* aminated monoclinic HfO2(001), with 3.8 bridging NH2 and 3.8 bridging OH per nm², reaction aniline → NHPh* + H* (by N-H scission), 1.06 nm² cell: r2SCAN+rVV10 (remark: the slab has a lower form) Bader charge on the reacting Hf atom in the transition state 2.67 e, Bader charge on the reacting H atom in the transition state 0.49 e